{"formula": "monoclinic intermetallic CoNi₂Cu₃", "sg": "#8", "xc": "EAM (force field)", "remark": "without LO-TO splitting", "highest zone-center phonon frequency [cm⁻¹]": 261}
{"formula": "rhombohedral intermetallic Sr₂Hg₄TlIn", "sg": "#166", "xc": "GGA-PBE", "remark": "without LO-TO splitting", "highest zone-center phonon frequency [cm⁻¹]": 105}
{"formula": "CsLiCrO4", "sg": "F-43m", "case": "+3% biaxial strain in the (111) plane", "xc": "GGA-PBE", "remark": "without LO-TO splitting", "highest zone-center phonon frequency [cm⁻¹]": 912}
{"formula": "trigonal TiSiC₂", "sg": "#156", "xc": "PET-OMat-S (machine-learned potential)", "remark": "without LO-TO splitting", "highest zone-center phonon frequency [cm⁻¹]": 779}